crystal & system & method & remark & result \\
\hline
transition state 2 of the aqueous-phase SiF$_3$-OSi(OH)$_3$ + HF reaction (Si–O scission, cluster model of SiO$_2$) & 2 further explicit waters, etchant at 1 mol/L, associative path; at this point: Si-O forms and H transfer & B3LYP-D4/C-PCM & - & length of the Si–O bond to the leaving group 1.724 Å; magnitude of the unstable-mode frequency 75 cm-1; interatomic distance r(Si-O) for the developing bond 3.005 Å; angle between the forming bond and the leaving-group bond 74 deg \\
(0001)-oriented wurtzite-phase ZnO, surface-hydroxylated to 5.6 bridging OH groups/nm² & C atom (in C2H5Zn; bonded to 2 H, C and Zn) of reacted ZnEt2 (split into C2H5Zn (on O) and C2H5 (on Zn)), coverage 0.92 per nm² & HSE06 ΔSCF on r²SCAN+rVV10 geometries & its lab check passed, but had no case like this; the slab has an unscreened polarization field; the slab's own field lowers the top's lines by roughly 0.2 eV against the substrate's; other products may be lower & BE(C 1s) relative to E$_{vac}$ of the surface prior to adsorption (single-line experimental calibration) 286.86 eV \\